Nb5Mo4Fe (space group P4/mmm) was studied in DFT-r2SCAN, where its formation energy equals -0.1 eV per atom.
Within DFT-r2SCAN, orthorhombic PtIr<sub>2</sub> (space group Immm) is found to have a formation energy of 0.1 eV per atom.